DFT results

- amorphous InGaZnO4, In atom (with a share of the trapped electrons; neighbours O at 2.19, 2.21, 2.27 and 2.40 Å; nearest metal Zn at 3.09 Å; 2.66 Å from the defect) at interstitial H (charge -1; as a hydroxyl; nearest metals Ga at 2.3 Å, Ga at 2.4 Å, Zn at 2.4 Å, In at 2.6 Å and Zn at 2.7 Å): HSE06 ΔSCF on r²SCAN geometries (remark: not checked against measurements; a learned potential made the glass; it may ionize in a larger cell; metals trap two of the electrons, and in HSE06 such forms are almost never as stable as charge +1; includes a lasting rearrangement of the glass; without the cell's charged background, about 0.2 eV higher per unit of positive charge) XPS chemical shift ΔEb of the In 3d level relative to its mean in the defect-free film -0.88 eV
- epitaxial In0.5Ga0.5As constrained to the in-plane lattice of its InP(001) substrate, In atom (bonded to 4 As at 2.62 Å; 8.1 Å into the In0.5Ga0.5As from the interface) in a stack: HSE06 ΔSCF (remark: atoms' shifts narrowly missed their lab check; one small model of the interface; the alloy is an ordered stand-in) ΔBE(In 3d) vs. the In0.5Ga0.5As interior mean -0.01 eV
- amorphous HfO2 on an amorphous In2O3 substrate, In atom (bonded to 4 O at 2.06 to 2.16 Å; 0.9 Å into the amorphous HfO2 from the interface) in a stack: HSE06 ΔSCF (remark: atoms' shifts narrowly missed their lab check; one small model of the interface; includes this model's interface dipole) In 3d XPS peak shift towards higher binding energy from the average position inside the amorphous In2O3 0.28 eV
- amorphous In2O3, In atom (neighbours O at 2.08, 2.16, 2.17, 2.21 and 2.26 Å; H at 1.98 Å; nearest metal In at 3.30 Å; 1.98 Å from the defect) at an O vacancy holding one H (charge +1; as H on metal; the missing O was bonded to 3 In; nearest metals In at 2.0 Å, In at 2.2 Å, In at 2.5 Å, In at 3.2 Å and In at 3.7 Å): HSE06 ΔSCF on r²SCAN geometries (remark: not checked against measurements; a learned potential made the glass; without the cell's charged background, about 0.2 eV higher per unit of positive charge) XPS chemical shift ΔEb of the In 3d level relative to its mean in the defect-free film -0.18 eV
- a-InGaZnO (In:Ga:Zn = 3:1:2), In atom (neighbours O at 2.06, 2.12, 2.16 and 2.18 Å; H at 1.87 Å; nearest metal Zn at 3.08 Å; 1.87 Å from the defect) at an O vacancy holding one H (charge +1; as H on metal; the missing O was bonded to 3 In; nearest metals In at 2.1 Å, In at 2.2 Å, In at 2.6 Å, Zn at 3.3 Å and Zn at 3.5 Å): r²SCAN ΔSCF (remark: not checked against measurements; a learned potential made the glass; without the cell's charged background, about 0.2 eV higher per unit of positive charge) XPS chemical shift ΔEb of the In 3d level relative to its mean in the defect-free film -0.08 eV
- amorphous HfO2 on amorphous In3GaZn2O8, In atom (bonded to 6 O at 2.07 to 2.38 Å; 4.7 Å into the amorphous In3GaZn2O8 from the interface) in a stack: r²SCAN ΔSCF on HSE06 geometries (remark: atoms' shifts narrowly missed their lab check; one small model of the interface) In 3d XPS peak shift towards higher binding energy from the average position inside the amorphous In3GaZn2O8 0.09 eV
- a-InGaZnO (In:Ga:Zn = 2:1:1), In atom (neighbours O at 2.08, 2.15, 2.20, 2.24 and 2.26 Å; H at 1.84 Å; nearest metal Zn at 2.94 Å; 1.84 Å from the defect) at interstitial H (charge -1; as H on metal; nearest metals In at 1.8 Å, Zn at 1.9 Å, Zn at 1.9 Å, Zn at 2.3 Å and Ga at 3.2 Å): LAK ΔSCF on r²SCAN geometries (remark: not checked against measurements; a learned potential made the glass; usually not the lowest form at this charge; without the cell's charged background, about 0.2 eV higher per unit of positive charge) XPS chemical shift ΔEb of the In 3d level relative to its mean in the defect-free film -0.39 eV
- a-InGaZnO (In:Ga:Zn = 2:1:2), In atom (with a share of the trapped electrons; neighbours O at 2.17, 2.17, 2.37, 2.47 and 2.56 Å; nearest metal In at 2.79 Å; 3.9 Å from the defect) at an O vacancy holding one H (charge -1; as H on metal; the missing O was bonded to 1 In, 1 Ga and 1 Zn; nearest metals Ga at 1.9 Å, Zn at 1.9 Å, In at 2.2 Å, In at 3.5 Å and Ga at 3.5 Å): LAK ΔSCF on r²SCAN geometries (remark: not checked against measurements; a learned potential made the glass; it may ionize in a larger cell; metals trap two of the electrons, and in HSE06 such forms are almost never as stable as charge +1; without the cell's charged background, about 0.2 eV higher per unit of positive charge) XPS chemical shift ΔEb of the In 3d level relative to its mean in the defect-free film -0.71 eV